Calculated properties

- Ta2GeSi3 (P4/nmm), on the lattice of W2GeSi3: AM05 DOS near E_F (about ±0.4 eV) 0.273 states/eV per atom
- Pt₂ScMgSr (F222): r2SCAN meta-GGA DOS near E_F (about ±0.4 eV) 0.487 states/eV per atom
- Ga₂ZnRh₆Hf₃ (Immm): HSE12 DOS near E_F (about ±0.4 eV) 0.395 states/eV per atom
- SnGePb4 (P3m1): vdW-DF3-opt2 DOS near E_F (about ±0.4 eV) 0.279 states/eV per atom
- LiInK₂TeSe (I2₁2₁2₁), with the lattice vectors of K₂NaLiTeSe: AM05 DOS near E_F (about ±0.4 eV) 0.207 states/eV per atom
- Bi₆La₃SbAs₂ (C2/m), +1% biaxial strain in (010), no Poisson relaxation: DFT-LDA DOS near E_F (about ±0.4 eV) 0.568 states/eV per atom
- Co₄Zr₃Ge₄ (Immm), -2.4% biaxial strain in (001), no Poisson relaxation: r2SCAN meta-GGA DOS near E_F (about ±0.4 eV) 0.629 states/eV per atom, strain-induced change in total energy 23.41 meV atom⁻¹, mean in-plane stress σ_∥ (positive = tensile) -11.32 GPa
- AlGd₃O (P4̄m2): DFT (PBEsol) DOS near E_F (about ±0.4 eV) 1.062 states/eV per atom, highest spin magnetic moment among all atomic sites 6.918 μB
- Hf₆C (P3̄1m): HSE06 hybrid DFT DOS near E_F (about ±0.4 eV) 0.487 states/eV per atom
- VMo (Pm-3m), 1 + 1 superlattice: OFR2 DOS near E_F (about ±0.4 eV) 0.855 states/eV per atom
- Hf4SnPbAs6 (I-42m), +0.8% biaxial strain in the (100) plane: OFR2 (remark: doubtful) DOS near E_F (about ±0.4 eV) 0.400 states/eV per atom
- Cr3Si-type trimolybdenum silicide: DFT (PBEsol) DOS near E_F (about ±0.4 eV) 0.449 states/eV per atom
- Al₉Nb₂Mo (Fmmm): DFT (PBEsol) DOS near E_F (about ±0.4 eV) 0.333 states/eV per atom, G_Hill 98.99 GPa, VRH Young's modulus 239.6 GPa, Voigt-Reuss-Hill Poisson ratio ν_VRH 0.210, aggregate compressional wave velocity V_P 7.556 km s⁻¹, transverse sound velocity v_t of the polycrystalline aggregate 4.577 km s⁻¹
- Pd2Ag2Ga (Fmmm): DFT-LDA DOS near E_F (about ±0.4 eV) 0.275 states/eV per atom
- Ca3Y2LuRh6 (Cmmm): r2SCAN meta-GGA DOS near E_F (about ±0.4 eV) 0.376 states/eV per atom, frequency of the highest optical mode at Γ in the computed cell 244.7 cm⁻¹, ΔE_mix vs. P4/mmm CaYRh₂ and P4/mmm CaLuRh₂ 1.633 meV atom⁻¹
- Al₃GaN₂As₂ (Cmm2): r2SCAN meta-GGA DOS near E_F (about ±0.4 eV) 0.139 states/eV per atom
- Mo₂Nb₃ (Fmmm): DFT (PBEsol) DOS near E_F (about ±0.4 eV) 0.824 states/eV per atom
- HfTe (P4/nmm): r2SCAN meta-GGA DOS near E_F (about ±0.4 eV) 0.592 states/eV per atom
- VTaNb (Imma): vdW-DF3-opt2 DOS near E_F (about ±0.4 eV) 1.177 states/eV per atom, ΔE_mix vs. Fd3̄m NbV₂ and Fd3̄m NbTa₂ 9.119 meV atom⁻¹
- CuMn (P4/mmm): r2SCAN meta-GGA DOS near E_F (about ±0.4 eV) 0.409 states/eV per atom, frequency of the highest optical mode at Γ in the computed cell 250.4 cm⁻¹, highest spin magnetic moment among all atomic sites 3.925 μB
- Mg4Mn4Si3Ge (I4mm), +0.5% uniaxial strain along [110]: HSE06 hybrid DFT (remark: not the ground state) DOS near E_F (about ±0.4 eV) 0.282 states/eV per atom, spin polarization P close to the Fermi level -17.41 %, highest spin magnetic moment among all atomic sites 4.166 μB
- NiCoAs (P6̄2m): DFT (PBEsol) DOS near E_F (about ±0.4 eV) 0.863 states/eV per atom
- Sn₄AgZn₃Sc₄ (Imm2): r2SCAN meta-GGA DOS near E_F (about ±0.4 eV) 0.402 states/eV per atom
- PdTa₂Sb₃ (P4̄m2): DFT-LDA DOS near E_F (about ±0.4 eV) 0.575 states/eV per atom
- Cu₄NbTi (Immm): HSE06 hybrid DFT DOS near E_F (about ±0.4 eV) 0.350 states/eV per atom
- InPd₉Sb₂ (P3̄m1): r2SCAN+SOC DOS near E_F (about ±0.4 eV) 0.357 states/eV per atom
- Cu₂Co (P3̄m1): DFT-LDA DOS near E_F (about ±0.4 eV) 0.862 states/eV per atom, spin polarization P close to the Fermi level -50.81 %, highest spin magnetic moment among all atomic sites 1.401 μB
- TiZr₅O₆ (P6̄): DFT-LDA DOS near E_F (about ±0.4 eV) 0.169 states/eV per atom
- Pd4AlGa3 (Im-3m): DFT (PBEsol) DOS near E_F (about ±0.4 eV) 0.353 states/eV per atom, frequency of the highest optical mode at Γ in the computed cell 246.2 cm⁻¹
- Hf2Pb (I4/mcm): HSE06 hybrid DFT DOS near E_F (about ±0.4 eV) 0.304 states/eV per atom
- Cu2ZnSnSe2S2 (Cmm2): WC DOS near E_F (about ±0.4 eV) 0.205 states/eV per atom, frequency of the highest optical mode at Γ in the computed cell 312.9 cm⁻¹, ΔE_mix vs. P4̄2m Cu₂ZnSnS₄ and P4̄2m Cu₂ZnSnSe₄ 5.184 meV atom⁻¹
- MnB2 (Cmmm): HISS (remark: not the ground state; doubtful: it relaxed to a cell whose proportions differ from the given one's by over 8%) DOS near E_F (about ±0.4 eV) 0.185 states/eV per atom, spin polarization P close to the Fermi level 18.40 %, highest spin magnetic moment among all atomic sites 4.153 μB [lab value: MnB2 (P6/mmm): ordered moment 2.6 μB (for Mn, 77 K)]